First-principles data

According to HSE06, MgSe4Zn3 (space group I-42m) has a calculated bandgap of 2.62 eV.